Simulation summary

Task: estimate the LDA+SOC result for a sheet of BiScTe3 in R3m (1 layer) (remark: doubtful: it includes the strain energy of another functional's geometry).
Answer: E_f -0.26 eV per atom

Q: What does LDA give for a v_Mo^0 center in MoV in Fd-3m (periodic cell with 32 atoms)?
A: The density of states N(E) averaged over approximately EF ± 0.4 eV is 1.000 states/eV per atom.

Q: What does r2SCAN give for a Zn_Al^0 center in AlZn in P4/nmm (Zn-rich limit, 32-atom supercell)?
A: The formation energy E_f is 0.17 eV.

Q: What does r²SCAN+SOC give for a Hf_Zr center in GaCuZr in F-43m (on 1 of 8 sublattice sites) (remark: doubtful: it includes the strain energy of another functional's geometry)?
A: The ΔE_sub is 0.26 eV.